Simulation summary

We ran r2SCAN + spin-orbit coupling on KCs2IF8 (space group I-4m2) and found that its r2SCAN band gap with spin-orbit coupling is 4.09 eV.

We ran r2SCAN + spin-orbit coupling on Zn2ScSbO6 (space group R3) and found that its r2SCAN band gap with spin-orbit coupling is 3.34 eV.

When ZrAg3TlSe4 (space group P-43m) is calculated with r2SCAN + spin-orbit coupling, the r2SCAN band gap with spin-orbit coupling is 1.92 eV.

When CuSrAs (space group P63/mmc) is calculated with r2SCAN + spin-orbit coupling, the r2SCAN band gap with spin-orbit coupling is 0.07 eV.

When C10H16B2Cl6P2 (space group Cmc21) is calculated with r2SCAN + spin-orbit coupling, the r2SCAN band gap with spin-orbit coupling is 4.31 eV.

We ran r2SCAN + spin-orbit coupling on Na3Sc(BO3)2 (space group P21/c) and found that its r2SCAN band gap with spin-orbit coupling is 4.44 eV.

We ran r2SCAN + spin-orbit coupling on PbSr3H2 (space group Cmcm) and found that its r2SCAN band gap with spin-orbit coupling is 0.19 eV.

We ran r2SCAN + spin-orbit coupling on Rb6Br2Cl3F (space group C2/m) and found that its r2SCAN band gap with spin-orbit coupling is 5.02 eV.

When Sr5Cu2N4 (space group P4/ncc) is calculated with r2SCAN + spin-orbit coupling, the r2SCAN band gap with spin-orbit coupling is 0.17 eV.

When BeCdTe2 (space group Pmn21) is calculated with r2SCAN + spin-orbit coupling, the r2SCAN band gap with spin-orbit coupling is 1.74 eV.

When K2PbHgF6 (space group P4mm) is calculated with r2SCAN + spin-orbit coupling, the r2SCAN band gap with spin-orbit coupling is 2.11 eV.

We ran r2SCAN + spin-orbit coupling on ScLi2KCl6 (space group R3) and found that its r2SCAN band gap with spin-orbit coupling is 4.48 eV.